| compound | functional | shortest bond from adsorbate Al to surface Al [Å] | shortest bond from adsorbate Cl to surface Al [Å] | Al-C bond length within the adsorbate [Å] | Al-Cl bond length within the adsorbate [Å] |
|---|---|---|---|---|---|
| Al(CH$_{3}$)$_{2}$Cl* on Al-terminated θ-CuAl$_{2}$(001) | rev-vdW-DF2 | 2.82 | 2.39 | 1.98 | 2.33 |